Calculated properties

Crystal, Space group, System, Theory, Result
LaPtGa2Ge(001), I4mm, "top layer La, then Ge and, on the other side, top layer Pt, then 2 Ga", r2SCAN meta-GGA, γ_avg 1.44 J m⁻²; average isotropic surface stress (positive = tensile) -0.1 N/m
Sn3Se4(001), C2/m, "top layer half a layer of Sn, then Se", r²SCAN+rVV10, γ_avg 0.36 J m⁻²; average isotropic surface stress (positive = tensile) 0.4 N/m
Y3ScIn12(001), P4/mmm, "top layer 2 In, then ScIn and, on the other side, top layer YIn, then 2 In, YIn, 2 In and YIn", r2SCAN meta-GGA, γ_avg 0.82 J m⁻²; average isotropic surface stress (positive = tensile) 1.7 N/m
YMgTl(10-10), P-62m, "top layer YMgTl, then Mg and, on the other side, top layer Mg, then Tl", r2SCAN meta-GGA, γ_avg 1.19 J m⁻²; average isotropic surface stress (positive = tensile) 0.7 N/m
ordered Hf0.75Ti0.25N(10-11), R-3m, "top layer N, then N, Hf and Hf and, on the other side, top layer N, then Hf and Ti", r2SCAN meta-GGA, γ_avg 2.45 J m⁻²; average isotropic surface stress (positive = tensile) 0.3 N/m
AlCrTaO6(101), P42nm, "top layer O, then Cr and, on the other side, top layer O, then Al", r2SCAN meta-GGA, γ_avg 1.15 J m⁻²; average isotropic surface stress (positive = tensile) -1.8 N/m
Y2Co3Si5(110), C2/c, "top layer half a layer of Y, then Si", r2SCAN meta-GGA, γ_avg 1.96 J m⁻²; average isotropic surface stress (positive = tensile) 1.1 N/m
SnI2(100), C2/m, "top layer I, then Sn and, on the other side, top layer I, then I and Sn", r²SCAN+rVV10, γ_avg 0.20 J m⁻²; average isotropic surface stress (positive = tensile) 0.2 N/m
YbIr2(100), Fd-3m, "top layer 2 Ir, then Yb and, on the other side, top layer Yb, then 2 Ir", r2SCAN meta-GGA, γ_avg 2.14 J m⁻²; average isotropic surface stress (positive = tensile) 2.4 N/m
Ti2S3, R-3, "(0001) surface, ending in 3 S over 3 Ti and, on the other side, ending in Ti over 3 S", r2SCAN meta-GGA, γ_avg 0.92 J m⁻²; average isotropic surface stress (positive = tensile) -0.8 N/m
Sr3Nb4O12, Im-3, "(110) surface, ending in 2 O over Sr2Nb2O2 and, on the other side, ending in 2 O over O", r2SCAN meta-GGA, γ_avg 1.43 J m⁻²; average isotropic surface stress (positive = tensile) 0.6 N/m
La2Au4GeSi3, P-4m2, "(001) surface, ending in La over Si and, on the other side, ending in Au over GeSi", r2SCAN meta-GGA, γ_avg 1.38 J m⁻²; average isotropic surface stress (positive = tensile) 0.7 N/m
Ca9Ge3N2, P-3m1, "(10-10) surface, ending in CaGe over 2 Ca and, on the other side, ending in 2 Ca over CaGeN, 2 Ca and CaGeN", r2SCAN meta-GGA, γ_avg 0.78 J m⁻²; average isotropic surface stress (positive = tensile) -0.1 N/m
HfP2, Pnma, "(001) surface, ending in P over P and, on the other side, ending in P over Hf", r2SCAN meta-GGA, γ_avg 1.39 J m⁻²; average isotropic surface stress (positive = tensile) 1.3 N/m
HoRu2SiC(001), Cmcm, "top layer Ru, then C and, on the other side, top layer HoSi, then Ru", r2SCAN meta-GGA, γ_avg 2.24 J m⁻²; average isotropic surface stress (positive = tensile) 1.4 N/m
Ca3MgTe4(001), P4/mmm, "top layer CaTe, then CaTe and MgTe and, on the other side, top layer CaTe, then MgTe", r²SCAN+rVV10, γ_avg 0.44 J m⁻²; average isotropic surface stress (positive = tensile) 0.7 N/m
K2Na(NH2)3, P42/m, "(100) surface, ending in 2 H over 2 H, 2 N, 2 H, NaN (out of NaNH2) and 4 K and, on the other side, ending in Na over 2 H (out of NaNH2), 2 H, 3 N, 2 H and 4 K", r2SCAN meta-GGA, γ_avg 0.28 J m⁻²; E − E_VBM of occupied surface states 0.63 eV; average isotropic surface stress (positive = tensile) 0.0 N/m
HfB12, Fm-3m, "(111) surface, ending in 6 B over 3 B and, on the other side, ending in 3 B over Hf", r2SCAN meta-GGA, γ_avg 2.97 J m⁻²; average isotropic surface stress (positive = tensile) 1.8 N/m
BaV8O16(010), P-1, "top layer half a layer of O, then Ba and, on the other side, top layer half a layer of O, then 2 V", r2SCAN meta-GGA, γ_avg 0.98 J m⁻²; average isotropic surface stress (positive = tensile) -0.8 N/m
Ca2Ir2O7(100), Fd-3m, "top layer 2 O (out of 5 O), then O and, on the other side, top layer 3 O (out of 5 O), then O", r2SCAN meta-GGA, γ_avg 1.87 J m⁻²; average isotropic surface stress (positive = tensile) 0.0 N/m
beta1-Cu3Al(111), Fm-3m, "top layer Cu, then Cu and Al and, on the other side, top layer Cu, then Al", r2SCAN meta-GGA, γ_avg 1.86 J m⁻²; average isotropic surface stress (positive = tensile) -0.3 N/m
ScNiRu(001), Imma, "top layer 2 Ni, then Sc and, on the other side, top layer Sc, then 2 Ru", r2SCAN meta-GGA, γ_avg 2.17 J m⁻²; average isotropic surface stress (positive = tensile) 2.2 N/m
Sc5S7(001), C2/m, "top layer S, then Sc and, on the other side, top layer Sc, then S", r2SCAN meta-GGA, γ_avg 0.57 J m⁻²; average isotropic surface stress (positive = tensile) -1.2 N/m
Hg2ZnSe3, Cc, "(001) surface, ending in half a plane of Se over 2 Se and, on the other side, ending in half a plane of Se over Hg2Zn", r²SCAN+rVV10, γ_avg 0.57 J m⁻²; average isotropic surface stress (positive = tensile) 0.2 N/m